Computed values

| Formula | Case | Method | Remark | O 1s core-level shift (CLS) from the mean O binding energy in the pristine film [eV] |
|---|---|---|---|---|
| a-InGaZnO₄ model prepared by cooling at 270 K/ps | O atom (neighbours Ga at 1.82 Å (which has 3 O), Ga at 1.82 Å (5 O), In at 2.54 Å (6 O); 2.67 Å from the defect) at an O vacancy holding one H (charge -1; as H on metal; the missing O was bonded to 1 In and 2 Ga; nearest metals Ga at 1.7 Å, Ga at 1.8 Å, In at 2.5 Å, Ga at 3.4 Å and Zn at 3.4 Å) | HSE06 ΔSCF on r²SCAN geometries | not checked against measurements; a learned potential made the glass; metals trap two of the electrons, and in HSE06 such forms are almost never as stable as charge +1; includes a lasting rearrangement of the glass; without the cell's charged background, about 0.2 eV higher per unit of positive charge | -0.23 |